Calculated properties

| formula | symmetry | system | functional | remark | result |
|---|---|---|---|---|---|
| orthorhombic Ti5Fe | Cmmm | - | DFT-LDA | - | mean density of states in a window of roughly ±0.2 eV centred on E_F 1.231 states/eV per atom |
| tetragonal Hf2CoIn | P4/mmm | opposite spins on successive (110) layers | r2SCAN meta-GGA | doubtful: it includes the strain energy of another functional's geometry | ΔE vs. the FM-initialized calculation 30.40 meV per Co atom |
| hexagonal Co3Mn | P-6m2 | - | DFT-LDA | doubtful | enthalpy of formation 0.0 eV per atom |
| orthorhombic WAu5 | Cmmm | - | HISS | - | average volume per atom 17 Å³/atom |
| tetragonal Li2YbErF8 | I-4 | - | DFT (PBEsol) | - | average volume per atom 11 Å³/atom |
| tetragonal AuIn3As2Se2 | P-4m2 | - | r2SCAN meta-GGA | - | average volume per atom 28 Å³/atom |
| triclinic Rb2Hg3Ti2S8 | P-1 | - | MS0 | - | CBM effective mass 1.94 m0 |
| tetragonal Ba2AgSbO6 | I4/m | +1.2% uniaxial strain parallel to [001] | HLE17 | doubtful | CBM effective mass 2.73 m0 |
| hexagonal W3GaC2 | P6_3/mmc | under 8 GPa | r2SCAN meta-GGA | - | unit cell dimension a 3.038 Å; lattice parameter c 18.09 Å; density 14.83 g/cm3; mean nearest-neighbour (NN) spacing 2.215 Å; shortest C–neighbor distance in the first coordination shell 2.097 Å; maximum first-shell bond length around carbon 2.174 Å |
| orthorhombic Ni3Fe3Cu2 | Cmmm | - | PBEsol+DMFT | - | maximum dynamically screened moment of a d shell in the paramagnetic state 2.464 μB; highest instantaneous on-site magnetic moment of the d electrons 2.697 μB |
| tetragonal Zr4NiCu | I422 | - | DFT-LDA | - | mean density of states in a window of roughly ±0.2 eV centred on E_F 1.099 states/eV per atom |
| monoclinic Sn4Se5S | C2/m | - | DFT (PBEsol) | - | unit cell dimension a 17.15 Å; lattice parameter b 3.858 Å; lattice parameter c 8.242 Å; density 5.637 g/cm3; mean nearest-neighbour (NN) spacing 2.733 Å; β angle of the conventional unit cell 103.1 ° |
| Bi6O8Se | R-3 | on the lattice of Bi6O8S | r2SCAN meta-GGA | - | 50th-percentile optical transition energy 5.227 eV |
| orthorhombic Au2Cu3NiBi2 | Amm2 | - | DFT-LDA | - | mean density of states in a window of roughly ±0.2 eV centred on E_F 0.419 states/eV per atom |
| B2NAs | - | 2D sheet | HSE06 hybrid DFT | - | computed bandgap 2.2 eV |
| tetragonal Sr4GeTeSe4 | I4/m | - | DFT (PBEsol) | doubtful | CBM effective mass 0.16 m0 |
| cubic Co3Ge | Fm-3m | - | GAM | - | enthalpy of formation -0.2 eV per atom |
| triclinic C3H6N10O3 | P1 | under 8 GPa | HSE06+D3(BJ) | - | computed direct band gap 2.515 eV; orientationally averaged effective hole mass (harmonic average) 1.570 m0 |
| Ni2Cu7Sn3 | P3m1 | at 10 GPa | MACE-MPA-0 (machine-learned potential) | - | average volume per atom 13 Å³/atom |
| φ-AgIn2 | I4/mcm | -0.75% uniaxial strain along [001] | HSE06 hybrid DFT | doubtful: the k-mesh, or the interpolation on it, may be too coarse | ΔE vs. the undeformed cell 0.060 meV atom⁻¹; stress along the uniaxial loading direction (positive for tension) -0.355 GPa |
| rhombohedral Mn3Fe2Co2 | R3m | (0001) plane strained biaxially by +1%, remaining dimensions unchanged | r2SCAN meta-GGA | - | computed bandgap 0.0 eV |
| BaCuSeF | P4/nmm | - | WC | - | CBM effective mass 0.33 m0 |
| La3Au2 | I4/mmm | - | MS1 | - | average volume per atom 28 Å³/atom |
| monoclinic C10H4Br2N4S4 | P2_1/c | - | r2SCAN+D3(BJ) | - | softest optical mode frequency at q = 0 (negative if unstable) 30.03 1/cm |